First-principles data

YCo4B4 (space group P42/n)
functional: r2SCAN
magnetic moment: 0.0 μ_B/atom